Q: What does revPBE+D3 give for Ru2VSi [Fm-3m, cubic]?
A: The heat of formation is -0.66 eV per atom.